Computed values

Formula; Space group; Case; Method; Remark; Result
bilayer of a-HfO2 on top of a-SiO2; -; "O atom (bonded to 3 Hf at 1.99 to 2.07 Å; 3.7 Å from the defect's centre; 3.3 Å into the amorphous HfO2 from the other interface) at an O vacancy (charge 0; 5.5 Å into the amorphous HfO2 from the interface) in a stack"; PBEsol ΔSCF on HSE06 geometries; "atoms' shifts narrowly missed their lab check; one small model of the interface"; "ΔBE(O 1s) vs. the interior mean of defect-free amorphous HfO2 -0.33 eV; oxygen 1s chemical shift excluding final-state screening, referred to the average photoemission line inside the amorphous HfO2 film without the defect -0.35 eV; final-state contribution to the O 1s core-level shift relative to the mean line inside defect-free amorphous HfO2 0.02 eV"
amorphous In-Zn oxide (In:Zn = 1:3); -; "O atom (neighbours Zn at 1.92 Å (which has 4 O), Zn at 1.94 Å (4 O), In at 2.08 Å (5 O), Zn at 2.08 Å (4 O); 2.96 Å from the defect) at an O vacancy holding one H (charge +1; as H on metal; the missing O was bonded to 1 In and 3 Zn; nearest metals Zn at 1.8 Å, In at 2.1 Å, Zn at 2.5 Å, Zn at 2.6 Å and Zn at 2.9 Å)"; HSE06 ΔSCF on r²SCAN geometries; "not checked against measurements; a learned potential made the glass; without the cell's charged background, about 0.2 eV higher per unit of positive charge"; O 1s binding energy relative to the average for oxygen in the defect-free film 0.52 eV
amorphous InGaO_x (In/Ga = 1/5); -; O atom (neighbours Ga at 1.81 Å (which has 4 O), Ga at 1.84 Å (4 O), In at 2.25 Å (6 O)), defect-free, quenched sample 8; HSE06 ΔSCF on r²SCAN geometries; "not checked against measurements; a learned potential made the glass"; O 1s binding energy relative to the average for oxygen in the defect-free film 0.02 eV
α-Al2O3; #167; Hf atom occupying an Al lattice site adjacent to a missing O atom, charge +1, atom: O with 3 Al at 1.86 to 1.99 Å and 1 Hf at 1.99 Å, 2.0 Å from the defect; PBEsol ΔSCF on r²SCAN geometries; such values missed their lab check; O 1s core-electron binding energy shift (ΔCEBE) relative to the pristine lattice 0.61 eV